[rev-vdW-DF2//r2SCAN+rVV10] clean Si(111) (2×2) surface with adatoms and rest atoms, etch step Br2(g) → 2 Br (each on 1 Si), with the surface's Si-Si and Si-Si and Si-Si parted, and Si-Si formed (Br2 breaking its Br-Br bond), cell area 1.54 nm² (remark: not checked against measurements): energy change from the separated reactants to the product = -3.09 eV
[HSE06] O₂Si≡Si• centre near the SiO2/Si(110) interface, 1.4 Å into the amorphous SiO2 from interface 1, total charge 0, reaction: Si-H + NH3 → Si-NH2 + H2 (remark: one path at one site in one model; an end point may not be fully relaxed; more than one step, with one saddle converged; not checked against measurements): backward barrier = 2.04 eV
[HSE06-D3(BJ)//r2SCAN+rVV10] 3/4-ML Cl-covered GaN(0001) (ML = one Cl per top Ga), ligand transfer Cl* + Hhfac → hfac* + HCl, which hands hfac to a top Ga atom (originally bonded to 3 N and 2 Cl), cell area 1.05 nm² (remark: r2SCAN+rVV10 missed its lab check on barriers; a higher saddle may lie on the way; a lower path may exist; other bonds change too; the polar slab has an unscreened field): E_a,rev (from the adsorbed products) = 0.35 eV
[RPBE] cobalt diffusion in the Cu lattice (remark: the same calculation in r2SCAN missed its lab check): E_m(Co_Cu–V_Cu) = 0.85 eV